IrSi (space group Pnma), free-standing 1.07 nm diameter [001] nanowire, 40 atoms per repeat, as Ir20Si20
functional: r2SCAN meta-GGA
broken-bond fraction of the ideal bulk-truncated structure (bulk bonds ≤ 2.89 Å): 24 %
fraction of undercoordinated atoms in the ideal bulk-cut structure: 65 %

OsSi (space group Pm3̄m), free-standing [111] nanowire (d = 0.87 nm), Os₁₂Si₁₂ per period, 24 atoms in total
functional: r2SCAN meta-GGA
broken-bond fraction of the ideal bulk-truncated structure (bulk bonds ≤ 3.05 Å): 29 %
fraction of undercoordinated atoms in the ideal bulk-cut structure: 75 %